When Ga on Al's site near the interface of amorphous Al2O3 on amorphous InGa3Zn2O8 (4.8 Å into the amorphous Al2O3 from interface 2, at a site bonded to 5 O) is calculated with DFT-HSE06 (remark: one site in one model; shallow levels aren't counted), the charge state stable throughout the band gap of amorphous InGa3Zn2O8 is 0.00 e.